DFT results

amorphous oxide of In and Zn in the atomic ratio 1:1, H atom (of a hydroxyl; nearest O at 1.022 and 1.48 Å; its O has Zn at 2.14 Å (which has 4 O), In at 2.19 Å (5 O), In at 2.23 Å (6 O)) at interstitial H (charge -1; as a hydroxyl; nearest metals Zn at 2.5 Å, In at 2.6 Å, In at 2.7 Å, Zn at 2.8 Å and In at 2.8 Å); r2SCAN (remark: such values missed their lab check, which had only other elements; a learned potential made the glass; it may ionize in a larger cell; metals trap two of the electrons, and in HSE06 such forms are almost never as stable as charge +1; includes a lasting rearrangement of the glass); ²H quadrupolar coupling constant (C_Q): 0.141 MHz; EFG asymmetry parameter η: 0.03